DFT results

missing oxygen atom in amorphous In-Al-Zn oxide with In, Al and Zn in the atomic ratio 3:1:2 (mean over 6 sites with 3 In + 1 Zn around the O site, Fermi level at the conduction band minimum, against ½O2) was studied in HSE06 (remark: a learned potential made the glass; not checked against measurements), where its charged-state formation energy (q = +2) equals 2.82 eV.

Ni(CH2CHCH2)Cp adsorbed on Ni/Si-terminated NiSi(111) precovered with 3.5 CH3 per nm² (1.16 nm² cell) was studied in rev-vdW-DF2 (remark: this method missed its lab check on clean surfaces), where its formation energy relative to gaseous Ni(CH2CHCH2)Cp equals -1.15 eV and its coverage-induced change in adsorption energy from the clean surface (positive if weaker) equals 0.78 eV.

Within optB88-vdW//rev-vdW-DF2, Co(CO) on the Al/Co-terminated (110) surface of CoAl at an initial Al(CH3) coverage of 6.6 nm⁻² (0.91 nm² cell) (remark: the same calculation in rev-vdW-DF2 missed its lab check on clean surfaces) is found to have an energy of formation from Co(s), CH4(g), H2O(g) and H2(g) of 0.59 eV and a coverage-induced change in adsorption energy from the clean surface (positive if weaker) of -1.26 eV.

Within DD-PBE0, O_i in a-In-Ga-Zn-O (In:Ga:Zn = 1:3:2) (at a site where it rests at charge 0 as a peroxide ion, with O bonded to Ga at 1.88 Å, Zn at 2.05 Å, and O bonded to Zn at 2.13 Å, In at 2.21 Å, Fermi level at the conduction band minimum, against ½O2) (remark: a learned potential made the glass; not checked against measurements, and a related check on crystals missed; one site in one model; includes a lasting rearrangement of the glass) is found to have a charged-state formation energy (q = 0) of 0.88 eV and a charged-state formation energy (q = -2) of -2.30 eV.

Within RPBE//rev-vdW-DF2, AlH/D0_23-ZrAl3(110) (Al-terminated) (remark: the same calculation in rev-vdW-DF2 missed its lab check) is found to have a formation energy referenced to solid aluminum and H2 gas of 0.01 eV.

Within RPBE//rev-vdW-DF2, CO-precovered Ir(111) (7.8 CO per nm²) with adsorbed OH (1.03 nm² cell) (remark: the same calculation in rev-vdW-DF2 missed its lab check on clean surfaces) is found to have an E_f (vs. H2O(g), H2(g)) of 1.06 eV and a coverage-induced change in adsorption energy from the clean surface (positive if weaker) of 0.39 eV.

Within HSE06, interstitial H in amorphous In-W-O with an In/W atomic ratio of 5/1 (mean over 10 sites with 2 In around the site, Fermi level at the conduction band minimum, against ½H2) (remark: a learned potential made the glass; not checked against measurements; single trapped electrons weren't searched, and may be lower in hybrids) is found to have an E_f (q = -1, hydride only at q = -1) of 0.84 eV.

Within r2SCAN+rVV10//rev-vdW-DF2, HCO adsorbed on Mo(110) precovered with 1.1 PhMe per nm² (1.75 nm² cell) (remark: the same calculation in rev-vdW-DF2 missed its lab check on clean surfaces) is found to have a formation energy referenced to gas-phase CH4, H2O and H2 of 0.23 eV.

Within optB88-vdW//rev-vdW-DF2, cyclo[CH(SiI2)CHCHCHCH] on Mo/Si-terminated (110)-oriented tetragonal MoSi2 (remark: the same calculation in rev-vdW-DF2 missed its lab check; some starts fell apart, so it may be short-lived) is found to have a formation energy with HI(g), SiH4(g), CH4(g) and H2(g) as reference species of 1.16 eV.

a Si vacancy near the interface of HfSiO4 on Si(001) (1.8 Å into the Si from interface 1, the upper (001) face of Si against HfSiO4, at a site bonded to 4 Si, Fermi level at the VBM of Si, against Si) was studied in HSE06 (remark: one site in one model; a nearby site is lower; a lower state of another sort isn't counted; the defect moves or rebonds away from this site; its rebonding leaves an atom further out short of a bond; not converged with the cell's size; not checked against measurements), where its ΔH_f (q = -1) equals 3.84 eV.

Al(iPr-amd)Cl adsorbed on Al-terminated NiAl(100) (iPr-amd: N,N'-diisopropylacetamidinate) was studied in RPBE//rev-vdW-DF2 (remark: the same calculation in rev-vdW-DF2 missed its lab check), where its ΔE_f (vs. Al(s), CH4(g), NH3(g), HCl(g), H2(g)) equals 5.98 eV.

Within HSE06, a Si vacancy near the Si4O5N2/Si(001) interface (5.1 Å into the Si from interface 1, at a site bonded to 4 Si, Fermi level at the VBM of Si, against Si) (remark: one site in one model; not checked against measurements) is found to have a ΔH_f (q = -1) of 3.66 eV and a ΔH_f (q = -2) of 4.91 eV.

a near-interface oxygen interstitial in Al2O3/4H-SiC(0001) (5.2 Å into the amorphous Al2O3 from interface 2, the C face, (000-1), of 4H-SiC against Al2O3, bonded to 2 Al at charge 0, bonded to 3 Al at charge -2, Fermi level at the VBM of 4H-SiC, against O2 molecules) was studied in HISS (remark: one site in one model; the defect moves or rebonds away from this site; not checked against measurements), where its ΔH_f (q = 0) equals 0.35 eV.

O-site N near the a-Al2O3/a-InGaZnO4 interface (0.4 Å into the amorphous Al2O3 from interface 2, at a site bonded to 2 Al + 2 In, Fermi level at the VBM of amorphous InGaZnO4, against N2 molecules and O2 molecules) was studied in r2SCAN (remark: one site in one model; not checked against measurements), where its ΔH_f (q = 0) equals 5.14 eV and its ΔH_f (q = -1) equals 6.09 eV.

Within r2SCAN, interstitial O near the interface of SiO2 on 4H-SiC(1-100) (5.5 Å into the 4H-SiC from interface 2, bonded to 1 C + 1 Si at charge 0, bonded to 4 Si at charge -2, Fermi level at the VBM of 4H-SiC, against O2 molecules) (remark: one site in one model; not checked against measurements) is found to have a ΔH_f (q = 0) of 1.19 eV and a ΔH_f (q = -1) of 4.16 eV.

interstitial H in amorphous In-Sn-O with an In/Sn atomic ratio of 5/1 (mean over sites, Fermi level at the conduction band minimum, against ½H2) was studied in HISS (remark: a learned potential made the glass; not checked against measurements), where its charged-state formation energy (q = +1) equals -0.99 eV and its E_f (q = -1, hydride only at q = -1) equals 1.16 eV.